DFT results

Task: estimate the r²SCAN result for Na3Cd2Cl7 [Cmc21].
Answer: formation energy -1.72 eV per atom

Q: What does r2SCAN+U give for eveite (Mn2(AsO4)(OH))?
A: The Curie Weiss temperature is -86 K.

Task: estimate the r²SCAN result for BaAgO2 [Cmcm].
Answer: wavelength (dip in reflectance) 440 nm and reflectance (dip in reflectance) 15 %

Task: estimate the r2SCAN+rVV10 result for BaAcGaS4 [P21/m].
Answer: electron mass (at 12° from c) 0.52 m_e, electron mass (along b) 0.67 m_e and electron mass (at 12° from the normal to the bc plane) 0.88 m_e